Simulation summary

We ran r²SCAN on Ba2InLuO5 in Cm and found that its conduction-band effective mass is 0.42 m_0.

We ran r2SCAN+rVV10 on W substituting for Mo (site 2 of 2) in VMo2TaS8 in Pmm2 (1 in 4) and found that its electronic DOS in a window of about ±0.4 eV centered on the Fermi energy is 0.461 states/eV per atom.

When a neutral Ba vacancy defect in Al7Ba2Zn in P-4m2 (simulation box of 40 atoms) is calculated with r²SCAN, the mean outward displacement of first-shell atoms from the defect site is -0.044 Å and the largest atomic shift in the host crystal is 0.070 Å.

We ran r²SCAN on a neutral Rh vacancy (next to 11 Pt and 1 Rh) in Rh3Pt13 in Amm2 (32-atom cell) and found that its electronic DOS in a window of about ±0.4 eV centered on the Fermi energy is 1.487 states/eV per atom.

We ran PBEsol on CdLiRbS2 in F222 and found that its mean atomic volume is 23.5 Å³ per atom.

When a (100)-oriented In8Sn3 surface in C2/m (film thickness 5.1 Å) is calculated with vdW-DF (remark: doubtful: it includes the strain energy of another functional's geometry), the surface energy σ is 0.24 J/m2.

We ran PBEsol on a neutral Sb vacancy (site 5 of 7) in In2Al6AsSb7 in P3m1 (48-atom cell) (remark: doubtful) and found that its total magnetization of the cell is 0.249 μB and its maximum local spin moment is 0.027 μB.

We ran LDA on CoGeHf in P4/nmm and found that its electronic DOS in a window of about ±0.4 eV centered on the Fermi energy is 0.735 states/eV per atom.